Computed values

monolayer In2S3 in the α-In2Se3 structure (at +1% biaxial strain, in a form that is polar, but stacked as AbBaC, on the polar form's lattice) was studied in r²SCAN (remark: not checked against measurements), where its total energy referenced to the polar state equals 3.83 meV per 5-atom cell.
a freestanding (100)-oriented HfO2 thin film 6 cation layers thick, cut from the ferroelectric orthorhombic Pca2_1 phase (polar along c, each face carrying 1 NH in place of 1 O per 25 Å²) was studied in r²SCAN+rVV10 (remark: not checked against measurements), where its average bond length in cation layer 1 from the surface (averaged over both surfaces) equals 2.063 Å, its average bond length in cation layer 2 from the surface (averaged over both surfaces) equals 2.112 Å and its average bond length in cation layer 3 from the surface (averaged over both surfaces) equals 2.122 Å.
a 4-atom Ru cluster on the bare MgO(100) surface (unreacted with the surface) was studied in r²SCAN+rVV10 (remark: this method missed its lab check), where its energy of the heaped or upright form less the flat-lying form equals -0.11 eV.
1.56 at.% Ga-substituted Si (Fd-3m, impurity density 7.7×10²⁰ cm⁻³) (periodically repeated neutral dopants, lattice constants fixed at the undoped r2SCAN values, no SOC) was studied in HSE06 on r²SCAN geometries (remark: not checked against measurements), where its εv − εF for the undoped host with a jellium background at matched hole concentration equals 0.259 eV.